Computed values

MACE-MPA-0 (machine-learned potential) gives tetragonal HfTiN₂O [I4mm] an elastic stiffness constant C44 of 22.85 GPa, a VRH Poisson's ratio of 0.366, a speed of sound (longitudinal, polycrystalline) of 5.677 km s⁻¹, an aggregate shear-wave velocity V_S of 2.613 km s⁻¹ and an elastic Debye temperature θ_D of 348.3 K.

MACE-MPA-0 (machine-learned potential) predicts that trigonal CsLiZnO₂ [P3m1] has an elastic stiffness constant C44 of 24.61 GPa, a VRH Poisson's ratio of 0.266, a speed of sound (longitudinal, polycrystalline) of 4.456 km s⁻¹, an aggregate shear-wave velocity V_S of 2.516 km s⁻¹ and an elastic Debye temperature θ_D of 335.2 K.

MACE-MPA-0 (machine-learned potential) gives trigonal Rh₂In₃ [P3̄m1] an elastic stiffness constant C44 of 42.13 GPa, a VRH Poisson's ratio of 0.301, a speed of sound (longitudinal, polycrystalline) of 4.119 km s⁻¹, an aggregate shear-wave velocity V_S of 2.197 km s⁻¹ and an elastic Debye temperature θ_D of 269.5 K.

PET-OMAD-S (machine-learned potential) gives rhombohedral HgZn₅S₄Te₂ [R3] an elastic stiffness constant C44 of 21.11 GPa, a VRH Poisson's ratio of 0.316, a speed of sound (longitudinal, polycrystalline) of 4.172 km s⁻¹, an aggregate shear-wave velocity V_S of 2.163 km s⁻¹ and an elastic Debye temperature θ_D of 253.8 K.

SevenNet-0 (machine-learned potential) gives rhombohedral Ca₂BiIO₆ [R3] an elastic stiffness constant C44 of 27.08 GPa, a VRH Poisson's ratio of 0.303, a speed of sound (longitudinal, polycrystalline) of 4.261 km s⁻¹, an aggregate shear-wave velocity V_S of 2.266 km s⁻¹ and an elastic Debye temperature θ_D of 297.7 K.

PET-OMAD-S (machine-learned potential) predicts that tetragonal In₂Al₂AsSb₃ [P4̄m2] has an elastic stiffness constant C44 of 31.01 GPa, a VRH Poisson's ratio of 0.294, an estimated Vickers hardness (empirical correlation) of 3.502 GPa, a speed of sound (longitudinal, polycrystalline) of 3.986 km s⁻¹, an aggregate shear-wave velocity V_S of 2.151 km s⁻¹ and an elastic Debye temperature θ_D of 230.1 K.

PET-OMAD-S (machine-learned potential) gives CsMgAs [P4/nmm] an elastic stiffness constant C44 of 12.01 GPa, a VRH Poisson's ratio of 0.214, a speed of sound (longitudinal, polycrystalline) of 3.152 km s⁻¹, an aggregate shear-wave velocity V_S of 1.901 km s⁻¹ and an elastic Debye temperature θ_D of 201.5 K.

PET-OMat-S (machine-learned potential) gives hexagonal BaNiAs [P6̄m2] an elastic stiffness constant C44 of 24.71 GPa, a VRH Poisson's ratio of 0.289, a speed of sound (longitudinal, polycrystalline) of 3.982 km s⁻¹, an aggregate shear-wave velocity V_S of 2.168 km s⁻¹ and an elastic Debye temperature θ_D of 248.4 K.

PET-OMat-S (machine-learned potential) predicts that tetragonal La₂PSe [P4/mmm] has an elastic stiffness constant C44 of 23.41 GPa, a VRH Poisson's ratio of 0.273, a speed of sound (longitudinal, polycrystalline) of 4.596 km s⁻¹, an aggregate shear-wave velocity V_S of 2.567 km s⁻¹ and an elastic Debye temperature θ_D of 280.4 K.

DFT-PBEsol gives wurtzite BeO an elastic stiffness constant C44 of 136.8 GPa, a VRH Poisson's ratio of 0.213, a speed of sound (longitudinal, polycrystalline) of 11.84 km s⁻¹, an aggregate shear-wave velocity V_S of 7.149 km s⁻¹ and an elastic Debye temperature θ_D of 1237 K. Experiment gives it a C44 of 147.7 GPa (wurtzite, single crystal, 298 K, adiabatic), a Poisson's ratio of 0.26 (ceramic, 99.5% BeO), a longitudinal speed of sound of 12.157 km/s (wurtzite, 298 K, Hill average from single-crystal constants, ultrasonic pulse), a transverse speed of sound of 7.03 km/s (ceramic, sample density 2.84 g/cm3, not fully dense) and a Debye temperature of 1180 K (calorimetric).

PET-OMat-S (machine-learned potential) predicts that tetragonal SrRhSi [P4/nmm] has an elastic stiffness constant C44 of 30.79 GPa, a VRH Poisson's ratio of 0.216, a speed of sound (longitudinal, polycrystalline) of 4.596 km s⁻¹, an aggregate shear-wave velocity V_S of 2.766 km s⁻¹ and an elastic Debye temperature θ_D of 313.5 K.

SevenNet-l3i5 (machine-learned potential) gives hexagonal TiCu₂Ga [P6₃/mmc] an elastic stiffness constant C44 of 30.52 GPa, a VRH Poisson's ratio of 0.386, a speed of sound (longitudinal, polycrystalline) of 4.878 km s⁻¹, an aggregate shear-wave velocity V_S of 2.105 km s⁻¹ and an elastic Debye temperature θ_D of 292.6 K.